Task: estimate the r2SCAN+rVV10 result for Th₂CAs (space group R3̄m).
Answer: mean atomic volume 22.9 A^3/atom